α-cristobalite SiO2(101) slab bearing 4.9 single silanols (≡Si-OH) per square nanometer of surface, band of the antisymmetric C-H stretch of CH2 bonded to C and N (one mode per cell) at the reacting site after the step O-H* + SiMe3(NEt2) → O-SiMe2(NEt2)* + CH4, 1.6 nm² supercell by r2SCAN+rVV10 (remark: such values missed their lab check in r2SCAN+rVV10; the product may have lower forms) -> harmonic vibrational frequency 3064 1/cm, anharmonic vibrational frequency in the Morse approximation 2935 1/cm, harmonic vibrational frequency upon H-to-D isotopic substitution 2272 1/cm